First-principles data

With r2SCAN, we obtain for Ce₃Ni₂Sn₇ [No. 65] an electrons per atom (filled shells, Sn 5s) of 1.4, a band centre from the Fermi level (filled shells, Sn 5s) of -7.52 eV, an electrons per atom (filled shells, Sn 5p) of 2.6 and a band centre from the Fermi level (filled shells, Sn 5p) of -2.91 eV.
With r2SCAN, we obtain for Fe₂Pt₅ [No. 15] an electrons per atom (filled shells, Fe 3d) of 6.4, a band centre from the Fermi level (filled shells, Fe 3d) of -3.79 eV, an electrons per atom (filled shells, Pt 5d) of 9.0 and a band centre from the Fermi level (filled shells, Pt 5d) of -3.53 eV.